amorphous SiO2 with 4.1 OH per nm², etch step (*O)SiF3 + Cl2(g) → *OCl + SiClF3(g) (Cl2 breaking the last Si-O back bond; once the site has reacted with 2 HF), at the Si that starts bonded to F at 1.56, F at 1.57, F at 1.57 and O at 1.60 Å, whose 1.60 Å bond breaks, 1.45 nm² cell / HSE06-D3(BJ)//r2SCAN+rVV10 with a CCSD(T) cluster correction (remark: not checked against measurements; one patch of a glass that a learned potential made; one site of one small amorphous model; the surface is metastable, as it has a lower form) / adsorption energy before reaction (negative if bound) -0.25 eV / reaction energy (from the separated reactants to the separated products) 1.59 eV / reaction energy (from the separated reactants to the adsorbed products, before desorption) 1.39 eV / desorption energy of the gaseous product 0.20 eV